DFT results

When the band of the Hf-O stretch of O bonded to Hf and Mo (mixed with the antisymmetric Hf-O stretch of O bonded to three Hf and Mo; Mo-O stretch of O bonded to three Hf and Mo; one mode per cell) at the reacting site before the step O-H* + O-MoO2Cl* → (O)2MoO2* + HCl (earlier: MoO2Cl2 binds at O-H and loses Cl as HCl) on hydroxylated m-HfO$_{2}$(-111) with 2.3 terminal and 2.3 bridging OH groups per nm² (supercell cross-section 1.3 nm²) is calculated with DFT (PBEsol) (remark: other bonds also changed, which the equation doesn't show), the avg. bond length (stretching bonds) is 2.196 Å.
When the band of the Si-O stretch of O bonded to B and Si (mixed with the B-Cl stretch of Cl bonded to B; one mode per cell) at the reacting site after the step O-SiMe3* + BCl3 → O-BCl2* + SiMe3Cl (earlier: SiMe3(NMe2) binds at O-H and loses NMe2 as HNMe2) on (101) surface of α-cristobalite SiO$_{2}$ with 4.9 Q³ silanols/nm² (supercell cross-section 1.6 nm²) is calculated with DFT (PBEsol) (remark: the product may have lower forms), the avg. bond length (stretching bonds) is 1.648 Å.
When the band of the antisymmetric N-H stretch of NH2 bonded to Hf and Si (one mode per cell) at the reacting site after the step N-H* + Hf(NEtMe)4 → N-Hf(NEtMe)3* + HNEtMe on Si(100)-(2×1) with 0.5 ML NH$_{2}$ and 0.5 ML H (one of each on every dimer, NH$_{2}$ all on one side of the row) (supercell cross-section 1.2 nm²) is calculated with r2SCAN+rVV10 (remark: the product may have lower forms), the avg. bond length (stretching bonds) is 1.021 Å and the longitudinal interatomic force constant (Cartesian IFC) of the bond is 38.7 eV/Å².
We ran r2SCAN+rVV10 on the band of the Si-N stretch of NH bonded to Hf and two Si (one mode per cell) at the reacting site after the step N-H* + Hf(NMe2)4 → N-Hf(NMe2)3* + HNMe2 on amorphous Si$_{3}$N$_{4}$ surface terminated with 4.3 NH$_{2}$ and 4.3 NH groups per nm² (supercell cross-section 1.2 nm²) (remark: one small patch, and a learned potential made the glass; the product may have lower forms) and found that its avg. bond length (stretching bonds) is 1.771 Å and its longitudinal interatomic force constant (Cartesian IFC) of the bond is 13.3 eV/Å².
We ran rev-vdW-DF2 on the band of the antisymmetric C-H stretch of CH3 bonded to N (the lower in wavenumber of 2 such; 2 modes per cell) at the reacting site after the step SiMe2(NMe2)2 → SiMe2(NMe2)* + NMe2* on clean α-Al$_{2}$O$_{3}$(0001) surface (supercell cross-section 1.4 nm²) (remark: other bonds also changed, which the equation doesn't show; the product may have lower forms) and found that its avg. bond length (stretching bonds) is 1.103 Å.
When the band of the Si-O stretch of OH bonded to Mo and Si (2 modes per cell) at the reacting site after the step O-H* + MoO2Cl2 → O-MoO2Cl* + HCl on (0001)-oriented SiC (4H polytype) with one OH bonded to each uppermost silicon atom (supercell cross-section 1.0 nm²) is calculated with r2SCAN+rVV10 (remark: an idealized termination; the product may have lower forms), the avg. bond length (stretching bonds) is 1.680 Å and the longitudinal interatomic force constant (Cartesian IFC) of the bond is 19.2 eV/Å².
We ran r2SCAN+rVV10 on the band of the symmetric C-H stretch of CH3 bonded to Si (3 modes per cell) at the reacting site after the step SiMe3(NMe2) → SiMe3* + NMe2* on uncovered GaAs(110) (supercell cross-section 1.4 nm²) (remark: the product may have lower forms) and found that its avg. bond length (stretching bonds) is 1.095 Å and its longitudinal interatomic force constant (Cartesian IFC) of the bond is 29.8 eV/Å².
When the band of the Hf-N stretch of N bonded to two C and Hf (mixed with the N-C stretch of CH2 bonded to C and N; the lower in wavenumber of 2 such; one mode per cell) at the reacting site after the step Ge-H* + Hf(NEtMe)4 → Ge-Hf(NEtMe)3* + HNEtMe on Ge(100)-(2×1), with one H on each dimer atom (1.3 nm² cell) is calculated with DFT (PBEsol) (remark: the product may have lower forms), the avg. bond length (stretching bonds) is 2.006 Å.